First-principles data

With DFT-r2SCAN, we obtain for C replacing O neighboring C replacing Si in α-quartz SiO2 (charge +1, C1 symmetry, local vibrational mode: the 2nd highest of 3, shared by the defect's C and C) (remark: its lab check passed, but had no case like this) a harmonic vibrational frequency shift on substituting ¹³C for both ¹²C atoms of the defect of -37.4 cm-1.
Calculations on the reaction SiMe3(NMe2) → SiC5H15N(H)* (in which the surface's O-H bond parts, with what it took from the surface in brackets; SiMe3(NMe2) = (dimethylamino)trimethylsilane) on a-WO3 surface (4.1 OH nm⁻²) representing the native oxide of tungsten (1.46 nm² supercell) with ωB97M-V//r2SCAN+rVV10 (remark: not checked against measurements; one patch of a glass that a learned potential made) yield a ΔE, separated reactants → adsorbed products of -1.69 eV.
With r2SCAN-D4//ωB97X-D3(BJ), we obtain for the gas-phase reaction Ru(EtCp)(dmpd) + Si(OH)(NH2)3 → Ru(OSi(NH2)3)(dmpd) + EtCpH (second reactant: a molecular model of a silanol on nitride; surface modeled: silicon nitride; EtCpH: 1-ethylcyclopentadiene, dmpd: 2,4-dimethylpentadienyl) (remark: not checked against measurements; the saddle lies below the separated products; another of the model's groups binds in the highest saddle, which may lie too low; part of the path wasn't followed, so the barrier may be higher) a Δ‡H at 298 K (singlet PES, referenced to separated reactants) of 99.6 kJ mol⁻¹.
Calculations on the reaction O-H* + MoO2Cl2 → O-MoO2Cl* + HCl at a full inhibitor layer of CF3COOH (bound by CF3COOH + OH* → C2O2F3* + H2O; 3.6 per nm²) on amorphous Al2O3 with 7.2 OH per nm² (1.11 nm² cell, gas at 10 Pa) with transition-state theory on optB88-vdW//r2SCAN+rVV10 (remark: not checked against measurements; an unconfirmed saddle; one patch of a glass that a learned potential made; other bonds change too; the slab has a lower form; with estimated vibrations) yield a log10(r_net / s⁻¹) per site at 250 °C, competing reactions neglected of -6.8, a log10(r_net / s⁻¹) per site at 400 °C, competing reactions neglected of -5.5 and a log10(r_net / s⁻¹) per site at 550 °C, competing reactions neglected of -4.5.